Computed values

As measured, Fe2O3 (α, R-3c) has a formation enthalpy of -824.2 kJ/mol (298 K). According to r2SCAN+U, Fe2O3 (C2/c) has a formation energy of -1.66 eV/atom. According to r2SCAN+rVV10, Sr20Ag33 (C2/m) has a net spin moment of 0.00 μB per atom.